Computed values

TmFe2Al (space group P63/mmc), (10-10) surface by r2SCAN meta-GGA => work function 3.48 eV